{"formula": "alpha-Al₂O₃", "sg": "R-3c", "case": "silicon substituting for aluminum neighboring carbon substituting for aluminum, ground-state structure at each charge state q", "xc": "hybrid DFT (HSE06)", "remark": "the supercell may bias an open shell's anisotropy; a charge isn't stable at this strain; not checked against measurements", "change in defect formation energy at +2% biaxial strain in the (001) plane for charge state +1, with the Fermi level at the VBM [meV]": 651}